DFT results

rSCAN run on wurtzite BeSe (P6_3mc, No. 186) (remark: doubtful: it includes the strain energy of another functional's geometry) finished: formation energy per atom = -0.95 eV atom⁻¹
DFT (PBE) run on Y3Fe5Ge (Imma) finished: magnetization M = 1.11 μB per atom
DFT (PBE) run on Cu5In3O4 (Cm, No. 8) (remark: doubtful) finished: density of states within about 0.4 eV of the Fermi energy = 0.219 states/eV per atom
SevenNet-l3i5 (machine-learned potential) run on AlZrHfN3 (P3m1, No. 156) finished: B_0 = 263 GPa
RPBE run on ZrSi3O8 (C2, No. 5) (remark: doubtful: it includes the strain energy of another functional's geometry) finished: formation energy per atom = -2.76 eV atom⁻¹
PET-MAD-S 1.6 (machine-learned potential) run on ordered Hf0.4Ti0.6N (C2/m, No. 12), (001) biaxial strain, ε = -1% finished: atomic volume = 10.3 Å3/atom
SevenNet-0 (machine-learned potential) run on ordered Cd0.5Zn0.5Se0.5Te0.5 (Pm, No. 6) finished: total energy with respect to the Pmm2-ordered phase = 6.068 meV/atom
DFT (PBE) run on ordered AlP0.2As0.8 (R3m, No. 160) finished: conduction-band effective mass = 0.32 m_0